- BiCu4As3S4 (Pm), -0.8% equibiaxial strain in (001): DFT (PBEsol) (remark: doubtful: the average over energy may be far from the value at the Fermi level itself, and can even change the other way) density of states within about 0.4 eV of the Fermi level 0.132 states/eV per atom
- AlNb4C3 (P63/mmc), [1-100], [11-20] shear strain component = +1.2%: DFT (PBE) density of states within about 0.4 eV of the Fermi level 0.298 states/eV per atom, energy relative to the unstrained cell 0.916 meV/atom, shear stress 1.843 GPa
- MoHfCN (Pm), +0.5% equibiaxial strain in (001): DFT (PBE) density of states within about 0.4 eV of the Fermi level 0.349 states/eV per atom
- La3Ta2N3O4 (I-4m2), -2.25% uniaxial strain along [110], other dimensions held: DFT (PBEsol) density of states within about 0.4 eV of the Fermi level 0.251 states/eV per atom, energy relative to the unstrained cell 7.007 meV/atom, uniaxial stress, positive in tension -7.285 GPa
- NiTiHf2Si8 (Pm), +4.5% (001) biaxial strain, out-of-plane dimension fixed: DFT (PBE) density of states within about 0.4 eV of the Fermi level 0.320 states/eV per atom
- InBiH6 (P4/mmm), P4/mmm configuration, 33% heteroatomic pairs: DFT (PBE) (remark: doubtful) density of states within about 0.4 eV of the Fermi level 0.106 states/eV per atom
- InB5P2Sb4 (P3m1), on the lattice of InB5As2Sb4: MS2 density of states within about 0.4 eV of the Fermi level 0.061 states/eV per atom
- CrPdOSe (Pm): DFT (PBEsol) density of states within about 0.4 eV of the Fermi level 0.600 states/eV per atom, largest spin moment on one atom 2.351 μB
- NiPtMnFe (Pmmm): DFT (PBE) density of states within about 0.4 eV of the Fermi level 0.874 states/eV per atom, largest spin moment on one atom 3.112 μB
- W2TaN3 (P-6m2): DFT (PBEsol) density of states within about 0.4 eV of the Fermi level 0.383 states/eV per atom
- Zn4Ca3As4 (Immm), at 10 GPa: DFT (PBE) density of states within about 0.4 eV of the Fermi level 0.166 states/eV per atom
- ordered Si3.5Ge0.5C3 (R3m), at 1 GPa: GFN1-xTB (tight binding) density of states within about 0.4 eV of the Fermi level 0.207 states/eV per atom
- Cr4InAgSe8 (F-43m), -2.25% (111) biaxial strain, out-of-plane dimension fixed: DFT (PBEsol) density of states within about 0.4 eV of the Fermi level 0.129 states/eV per atom, spin polarisation near the Fermi level 40.58 %, largest spin moment on one atom 2.726 μB, energy relative to the unstrained cell 12.51 meV/atom, mean in-plane stress, positive in tension -4.294 GPa
- ThVB4 (Cmmm): LAK density of states within about 0.4 eV of the Fermi level 0.242 states/eV per atom
- FeCo6Pt7 (P4/mmm), at 10 GPa: vdW-DF-cx density of states within about 0.4 eV of the Fermi level 1.168 states/eV per atom, spin polarisation near the Fermi level -51.71 %, largest spin moment on one atom 2.829 μB
- MnNbC (Pnc2), +1.2% [001] uniaxial strain: r2SCAN meta-GGA density of states within about 0.4 eV of the Fermi level 0.471 states/eV per atom, spin polarisation near the Fermi level 6.07 %, largest spin moment on one atom 2.460 μB